DFT results

formula & space group & case & method & high-frequency dielectric constant ε∞ used in the AMSET calculation \\
\hline
hexagonal CsPbSb & P6_3mc & temperature: 600, bands: hse06, carriers: holes, doping: 19 & perturbation theory (r2SCAN) & 11.0 \\
Ag2HfO3 & R3c & temperature: 900, bands: hse06, carriers: electrons, doping: 19 & perturbation theory (r2SCAN) & 5.3 \\
r-BN & R3m & temperature: 300, bands: hse06, carriers: holes, doping: 19 & perturbation theory (r2SCAN) & 3.9 \\
monoclinic Te7Se2 & P2/c & temperature: 300, bands: hse06, carriers: holes, doping: 19 & perturbation theory (r2SCAN) & 12.1 \\
Ba2AuP & Fm-3m & temperature: 600, bands: hse06, carriers: electrons, doping: 19 & perturbation theory (r2SCAN) & 14.9 \\
orthorhombic GeAsSe & Pnna & - & perturbation theory (r2SCAN) & 8.7 \\
rhombohedral Li5SrMgBi2Sb & R3m & temperature: 600, bands: hse06, carriers: holes, doping: 19 & perturbation theory (r2SCAN) & 10.3 \\
rhombohedral Pt4SnGe3Te4 & R3 & temperature: 300, bands: hse06, carriers: holes, doping: 19 & perturbation theory (r2SCAN) & 26.8 \\
orthorhombic In18O19 & Imm2 & temperature: 900, bands: hse06, carriers: electrons, doping: 19 & perturbation theory (r2SCAN) & 5.1 \\
tetragonal Cu3Hg2Ga3Ge4Te16 & P-4 & temperature: 600, bands: hse06, carriers: electrons, doping: 19 & perturbation theory (r2SCAN) & 12.5 \\
orthorhombic RbGe3As3 & Pnma & temperature: 300, bands: hse06, carriers: holes, doping: 19 & perturbation theory (r2SCAN) & 8.4 \\
monoclinic Ag2Al2Te3S & C2 & - & perturbation theory (r2SCAN) & 7.1 \\
tetragonal MgCd7Te16 & P-4 & - & perturbation theory (r2SCAN) & 9.7 \\
rutile GeO2 & P4_2/mnm & - & perturbation theory (r2SCAN) & 4.0 \\
HgAs2 & P43212 & - & perturbation theory (r2SCAN) & 14.4 \\
CsGaSb4 & Pnma & temperature: 600, bands: hse06, carriers: electrons, doping: 19 & perturbation theory (r2SCAN) & 10.6 \\
I-Cu2WSe4 & - & temperature: 600, bands: hse06, carriers: holes, doping: 19 & perturbation theory (r2SCAN) & 6.6 \\
cubic CdSeS & P2_13 & temperature: 600, bands: hse06, carriers: holes, doping: 19 & perturbation theory (r2SCAN) & 7.7 \\
tetragonal AgIn5Te8 & P-42m & - & perturbation theory (r2SCAN) & 9.4 \\
monoclinic Y2Sc2Te3Se2S2 & P2/m & - & perturbation theory (r2SCAN) & 8.1 \\
triclinic CuTeCl5 & P-1 & - & perturbation theory (r2SCAN+U) & 4.6 \\
sulvanite-type Cu3TaTe4 & - & temperature: 900, bands: hse06, carriers: electrons, doping: 19 & perturbation theory (r2SCAN) & 8.9 \\
CdZn3Sb8 & P21 & temperature: 600, bands: hse06, carriers: electrons, doping: 19 & perturbation theory (r2SCAN) & 12.8 \\
Ba2Cu2O5 & Pna21 & - & perturbation theory (r2SCAN+U) & 5.1 \\